- Ca3RhIn3Sn2 (P-62m): r2SCAN states at the Fermi level per eV per atom of its element (Ca 3d) 0.47, states at the Fermi level per eV per atom of its element (Rh 4d) 0.60, states at the Fermi level per eV per atom of its element (In 5s) 0.086, states at the Fermi level per eV per atom of its element (In 5p) 0.63, states at the Fermi level per eV per atom of its element (Sn 5s) 0.022, states at the Fermi level per eV per atom of its element (Sn 5p) 0.55
- ordered Ba0.5Ca0.5Au (P6_3/mmc): r2SCAN states at the Fermi level per eV per atom of its element (Ba 5d) 0.56, states at the Fermi level per eV per atom of its element (Ca 3d) 0.34, states at the Fermi level per eV per atom of its element (Au 5d) 0.024
- Y4SnSb2Se (P2/m): r2SCAN+rVV10 states at the Fermi level per eV per atom of its element (Y 4d) 0.17, states at the Fermi level per eV per atom of its element (Sn 5s) 0.001, states at the Fermi level per eV per atom of its element (Sn 5p) 0.24, states at the Fermi level per eV per atom of its element (Sb 5s) 0.001, states at the Fermi level per eV per atom of its element (Sb 5p) 0.090, states at the Fermi level per eV per atom of its element (Se 4p) 0.025
- CrIrPt2 (P4mm): r2SCAN states at the Fermi level per eV per atom of its element (Cr 3d) 0.48, states at the Fermi level per eV per atom of its element (Ir 5d) 1.03, states at the Fermi level per eV per atom of its element (Pt 5d) 0.60